First-principles data

1. Hf3VCN3 (Pmmm): DFT (PBEsol) volume 11.0 Å³ per atom
2. Bi$_{2}$CdK$_{4}$ (R$\bar{3}$m): DFT (PBEsol) bulk modulus 12 GPa
3. InPd$_{3}$ (Pm$\bar{3}$m), under uniaxial strain of +1% in the [001] direction: r2SCAN meta-GGA lowest optical phonon at the zone centre (negative if imaginary) 116.4 cm⁻¹
4. CdPb$_{2}$S$_{4}$Sn (R$\bar{3}$m): DFT (PBEsol) (remark: doubtful: the gap is so narrow that the bands may be inverted) hole mass (harmonic mean over directions) 0.262 m_e